monoclinic MgMnO(PO4) [Cc, #9] (at a temperature of 600 K) was studied in r2SCAN+U, where its Λ_median of heat-carrying phonons equals 5.2 nm, its thermal-conductivity-weighted median phonon group velocity equals 3.4 km/s and its median relaxation time τ of the heat carriers equals 1.4 ps.